Simulation summary

Compound, System, Method, Remark, pre-reaction complex (PRC) formation energy from the free gas molecule and the empty glass host [eV]
HfSiO4 glass, "reaction Hf-O + CH3OH → Hf-OCH3 + H-O of one molecule with one Hf-O bond, at one 2.02 Å bond picked as typical, with the attacked Hf bonded to 6 O, and the leaving O to 3 Hf at angles of 113° and 147° to the bond", PBE0-D3(BJ) on r2SCAN+rVV10 geometries, not checked against measurements; a learned potential made the glass; other bonds change too; the search is unsure in glasses with a metal, 0.20
Zn2SiO4 glass, "reaction Si-O + NH3 → Si-NH2 + H-O of one molecule with one Si-O bond, at one 1.63 Å bond picked as typical, with the attacked Si bonded to 4 O, and the leaving O to 1 Si and 2 Zn at angles of 124° and 129° to the bond", r2SCAN on r2SCAN+rVV10 geometries, not checked against measurements; a learned potential made the glass; other bonds change too; the search is unsure in glasses with a metal; counted from a lower form of the glass, 0.52
amorphous SiOCN with 11% H (modelled as Si40O40N18C10H14), "reaction Si-N + CH3OH → Si-OCH3 + H-N of one molecule with one Si-N bond, at one 1.72 Å bond picked for a low transition state, with the attacked Si bonded to 1 O and 3 N, and the leaving N to 1 H and 2 Si at angles of 116° and 116° to the bond", r2SCAN on r2SCAN+rVV10 geometries, not checked against measurements; the glass is a bond-switching model, -0.62
amorphous MgSiO3, "reaction Mg-O + H2 → Mg-H + H-O of one molecule with one Mg-O bond, at one 1.91 Å bond picked for a low transition state, with the attacked Mg bonded to 5 O, and the leaving O to 1 Si and 2 Mg at angles of 88° and 170° to the bond", PBE0-D3(BJ) on r2SCAN+rVV10 geometries, not checked against measurements; a learned potential made the glass; other bonds change too; the search is unsure in glasses with a metal, -0.09
"hydrogenated amorphous silicon carbide (a-SiC:H, 42 at.% H, Si40C44H60 cell)", "reaction Si-H + CH3OH → Si-OCH3 + H2 of one molecule with one Si-H bond, at one 1.48 Å bond picked as typical, with the attacked Si bonded to 1 H and 3 C, and the leaving H to 1 Si", r2SCAN+rVV10, not checked against measurements; the glass is a bond-switching model, -0.05
densified amorphous SiO2, "reaction Si-O + NH3 → Si-NH2 + H-O of one molecule with one Si-O bond, at one 1.65 Å bond picked for a low transition state, with the attacked Si bonded to 4 O, and the leaving O to 2 Si at an angle of 123° to the bond", rev-vdW-DF2 on r2SCAN+rVV10 geometries, not checked against measurements; the glass is a bond-switching model, -0.44
Si4O5N2 glass, "reaction Si-N + H2 → Si-H + H-N of one molecule with one Si-N bond, at one 1.84 Å bond picked for a low transition state and for a low product, with the attacked Si bonded to 3 O and 1 N, and the leaving N to 3 Si at angles of 110° and 142° to the bond", r2SCAN on r2SCAN+rVV10 geometries, not checked against measurements; a learned potential made the glass, 0.42
SnO2 glass, "reaction Sn-O + H2O → Sn-OH + H-O of one molecule with one Sn-O bond, at one 2.04 Å bond picked as typical, with the attacked Sn bonded to 7 O, and the leaving O to 3 Sn at angles of 109° and 133° to the bond", r2SCAN on r2SCAN+rVV10 geometries, not checked against measurements; a learned potential made the glass; other bonds change too; the search is unsure in glasses with a metal, 0.89
Al2SiO5 glass, "reaction Si-O + H2 → Si-H + H-O of one molecule with one Si-O bond, at one 1.57 Å bond picked for a low transition state, with the attacked Si bonded to 4 O, and the leaving O to 1 Si and 1 Al at an angle of 147° to the bond", rev-vdW-DF2 on r2SCAN+rVV10 geometries, not checked against measurements; a learned potential made the glass; the search is unsure in glasses with a metal, 0.12
amorphous InGaZnO4, "reaction Ga-O + NH3 → Ga-NH2 + H-O of one molecule with one Ga-O bond, at one 1.84 Å bond picked as typical, with the attacked Ga bonded to 4 O, and the leaving O to 2 Ga and 1 Zn at angles of 118° and 122° to the bond", r2SCAN+rVV10, not checked against measurements; a learned potential made the glass; other bonds change too; the search is unsure in glasses with a metal, 0.26
amorphous TiSi2O6, "reaction Si-O + H2O → Si-OH + H-O of one molecule with one Si-O bond, at one 1.66 Å bond picked for a low transition state, with the attacked Si bonded to 4 O, and the leaving O to 1 Si and 1 Ti at an angle of 142° to the bond", r2SCAN on r2SCAN+rVV10 geometries, not checked against measurements; a learned potential made the glass; other bonds change too; the search is unsure in glasses with a metal; counted from a lower form of the glass, -0.25
GeSe glass, "reaction Ge-Se + H2 → Ge-H + H-Se of one molecule with one Ge-Se bond, at one 2.38 Å bond picked as typical, with the attacked Ge bonded to 2 Se and 2 Ge, and the leaving Se to 2 Ge at an angle of 105° to the bond", r2SCAN on r2SCAN+rVV10 geometries, not checked against measurements; a learned potential made the glass, 0.69
Si2N2O glass, "reaction Si-O + H2S → Si-SH + H-O of one molecule with one Si-O bond, at one 1.63 Å bond picked for a low transition state and for a low product, with the attacked Si bonded to 3 O and 1 N, and the leaving O to 2 Si at an angle of 120° to the bond", rev-vdW-DF2 on r2SCAN+rVV10 geometries, not checked against measurements; a learned potential made the glass, 0.05
Zr2Al2O7 glass, "reaction Zr-O + H2 → Zr-H + H-O of one molecule with one Zr-O bond, at one 2.12 Å bond picked for a low transition state, with the attacked Zr bonded to 6 O, and the leaving O to 2 Al and 1 Zr at angles of 108° and 130° to the bond", r2SCAN+rVV10, not checked against measurements; a learned potential made the glass; the search is unsure in glasses with a metal, 0.36
amorphous ZnSnO3, "reaction Zn-O + H2 → Zn-H + H-O of one molecule with one Zn-O bond, at one 1.99 Å bond picked as typical, with the attacked Zn bonded to 4 O, and the leaving O to 4 Zn at angles of 90°, 109° and 113° to the bond", rev-vdW-DF2 on r2SCAN+rVV10 geometries, not checked against measurements; a learned potential made the glass; the search is unsure in glasses with a metal, 1.30
amorphous BN with sp² bonding, "reaction B-N + HCl → B-Cl + H-N of one molecule with one B-N bond, at one 1.44 Å bond picked as typical, with the attacked B bonded to 3 N, and the leaving N to 3 B at angles of 110° and 119° to the bond", r2SCAN on r2SCAN+rVV10 geometries, not checked against measurements; the glass is a bond-switching model, 0.64
"hydrogenated silicon-rich silicon nitride (SRN, a-SiN:H, H atomic fraction 13%) represented by Si52N56H16", "reaction Si-N + HCl → Si-Cl + H-N of one molecule with one Si-N bond, at one 1.76 Å bond picked for a low transition state, with the attacked Si bonded to 3 N and 1 Si, and the leaving N to 3 Si at angles of 106° and 117° to the bond", r2SCAN on r2SCAN+rVV10 geometries, not checked against measurements; the glass is a bond-switching model, -0.09
As2Se3 glass, "reaction Se-Se + H2 → Se-H + H-Se of one molecule with one Se-Se bond, at one 2.37 Å bond picked as typical, with the attacked Se bonded to 1 Se and 1 As, and the leaving Se to 1 Se and 1 As at an angle of 101° to the bond", r2SCAN+rVV10, not checked against measurements; a learned potential made the glass, 0.07
Hf2Si2O5N2 glass, "reaction Si-O + NH3 → Si-NH2 + H-O of one molecule with one Si-O bond, at one 1.61 Å bond picked for a low transition state, with the attacked Si bonded to 3 O and 1 N, and the leaving O to 1 Si and 1 Hf at an angle of 166° to the bond", r2SCAN+rVV10, not checked against measurements; a learned potential made the glass; other bonds change too; the search is unsure in glasses with a metal, -0.70
amorphous CaMgSi2O6, "reaction Mg-O + NH3 → Mg-NH2 + H-O of one molecule with one Mg-O bond, at one 2.1 Å bond picked for a low transition state, with the attacked Mg bonded to 5 O, and the leaving O to 1 Si, 2 Mg and 1 Ca at angles of 94°, 96° and 163° to the bond", rev-vdW-DF2 on r2SCAN+rVV10 geometries, not checked against measurements; a learned potential made the glass; other bonds change too; the search is unsure in glasses with a metal, -0.24
La2Si2O7 glass, "reaction Si-O + HBr → Si-Br + H-O of one molecule with one Si-O bond, at one 1.66 Å bond picked for a low transition state, with the attacked Si bonded to 4 O, and the leaving O to 2 Si at an angle of 123° to the bond", PBE0-D3(BJ) on r2SCAN+rVV10 geometries, not checked against measurements; a learned potential made the glass; other bonds change too; the search is unsure in glasses with a metal; the molecule is no longer intact at the start, 0.74
ZrSiO4 glass, "reaction Zr-O + NH3 → Zr-NH2 + H-O of one molecule with one Zr-O bond, at one 2.24 Å bond picked as typical, with the attacked Zr bonded to 6 O, and the leaving O to 1 Si and 2 Zr at angles of 106° and 129° to the bond", r2SCAN+rVV10, not checked against measurements; a learned potential made the glass; other bonds change too; the search is unsure in glasses with a metal, -1.16
GeS2 glass, "reaction S-S + H2O → S-OH + H-S of one molecule with one S-S bond, at one 2.06 Å bond picked for a low transition state, with the attacked S bonded to 1 S and 1 Ge, and the leaving S to 1 S and 1 Ge at an angle of 100° to the bond", rev-vdW-DF2 on r2SCAN+rVV10 geometries, not checked against measurements; a learned potential made the glass, -0.45
Ta2O5 glass, "reaction Ta-O + HBr → Ta-Br + H-O of one molecule with one Ta-O bond, at one 2.01 Å bond picked for a low transition state, with the attacked Ta bonded to 5 O, and the leaving O to 3 Ta at angles of 100° and 141° to the bond", rev-vdW-DF2 on r2SCAN+rVV10 geometries, not checked against measurements; a learned potential made the glass; the search is unsure in glasses with a metal, 0.39
amorphous TiO2, "reaction Ti-O + HCl → Ti-Cl + H-O of one molecule with one Ti-O bond, at one 1.92 Å bond picked for a low transition state, with the attacked Ti bonded to 5 O, and the leaving O to 3 Ti at angles of 101° and 131° to the bond", r2SCAN+rVV10, not checked against measurements; a learned potential made the glass; the search is unsure in glasses with a metal, 0.28
borosilicate glass with an atomic ratio B:Si = 4:15 (modeled as Si30B8O72), "reaction B-O + H2 → B-H + H-O of one molecule with one B-O bond, at one 1.37 Å bond picked for a low transition state, with the attacked B bonded to 3 O, and the leaving O to 1 B and 1 Si at an angle of 124° to the bond", rev-vdW-DF2 on r2SCAN+rVV10 geometries, not checked against measurements; the glass is a bond-switching model, -0.05
organosilica glass (SiCOH) with Si:CH3 = 3:1 (model composition Si30C10O55H30), "reaction Si-CH3 + H2S → Si-SH + CH4 of one molecule with one Si-CH3 bond, at one 1.84 Å bond picked for a low transition state, with the attacked Si bonded to 3 O and 1 C, and the leaving C to 3 H and 1 Si at angles of 111°, 111° and 111° to the bond", r2SCAN on r2SCAN+rVV10 geometries, not checked against measurements; the glass is a bond-switching model, -0.14
hydrogen-free silicon oxycarbide glass with 9 atomic percent carbon (simulated as Si42C10O64), "reaction Si-O + H2S → Si-SH + H-O of one molecule with one Si-O bond, at one 1.67 Å bond picked as typical, with the attacked Si bonded to 3 O and 1 C, and the leaving O to 2 Si at an angle of 131° to the bond", rev-vdW-DF2 on r2SCAN+rVV10 geometries, not checked against measurements; the glass is a bond-switching model, -0.47
GeSe2 glass, "reaction Ge-Se + NH3 → Ge-NH2 + H-Se of one molecule with one Ge-Se bond, at one 2.4 Å bond picked for a low product, with the attacked Ge bonded to 4 Se, and the leaving Se to 1 Se and 1 Ge at an angle of 108° to the bond", r2SCAN on r2SCAN+rVV10 geometries, not checked against measurements; a learned potential made the glass, 0.51
C96H54 model of a-C:H at 36 at% H, "reaction C=C + HCl → C(Cl)-CH of one molecule with one C=C bond, at one 1.32 Å bond picked as typical, with the attacked C bonded to 3 C, and the double bond's other C to 1 H and 2 C at angles of 117° and 122° to the bond", rev-vdW-DF2 on r2SCAN+rVV10 geometries, not checked against measurements; the glass is a bond-switching model, 1.12
fluorinated silica glass (SiOF) at 7 at.% F (simulated as Si36F8O68), "reaction Si-F + H2S → Si-SH + HF of one molecule with one Si-F bond, at one 1.58 Å bond picked for a low transition state and for a low product, with the attacked Si bonded to 1 F and 3 O, and the leaving F to 1 Si", PBE0-D3(BJ) on r2SCAN+rVV10 geometries, not checked against measurements; the glass is a bond-switching model, -0.42
TeO2 glass, "reaction Te-O + H2O → Te-OH + H-O of one molecule with one Te-O bond, at one 2.13 Å bond picked as typical, with the attacked Te bonded to 4 O, and the leaving O to 2 Te at an angle of 132° to the bond", r2SCAN+rVV10, not checked against measurements; a learned potential made the glass; other bonds change too, -0.23